Computed values

We ran DFT (r2SCAN) on BaSr9Ca4 in P6_3/mmc and found that its net magnetic moment is 0.00 μB/atom.
When Y2Zn3Ga5 in Ibam is calculated with DFT (r2SCAN), the formation energy is -0.49 eV/atom.